Calculated properties

Formula & System & Functional & d$_{min}$(N_ads-Cu_surf) [angstrom] \\
\hline
aniline adsorbed on bare Cu(110) & coverage 0.93 per nm², intact & vdW-DF2 & 2.23 \\